First-principles data

Crystal	Case	Method	Remark	Result
a-InGaZnO (In:Ga:Zn = 3:1:1)	Ga atom (bonded to 4 O; 3.45 Å from the defect) at interstitial H (charge -1; as H on metal; nearest metals Zn at 1.7 Å, In at 1.9 Å, Zn at 2.5 Å, Ga at 3.0 Å and In at 3.1 Å)	r²SCAN	not checked against measurements; a learned potential made the glass; usually not the lowest form at this charge; without the cell's charged background, about 0.2 eV higher per unit of positive charge; with the core hole its sign may differ	initial-state Ga 1s binding-energy shift (relative to its element's mean in the defect-free film) -0.23 eV; initial-state Ga 1s binding-energy shift (relative to the same atom without the defect) -0.34 eV
isolated system of two neutral selenium atoms	lowest electronic state found, relative to the separate atoms	scalar-relativistic LDA	not checked against measurements	interaction energy (1.2 Å apart) 53.35 eV; interaction energy (1.3 Å apart) 33.00 eV; interaction energy (1.4 Å apart) 19.28 eV; interaction energy (1.5 Å apart) 10.10 eV; interaction energy (1.6 Å apart) 4.052 eV; interaction energy (1.8 Å apart) -2.299 eV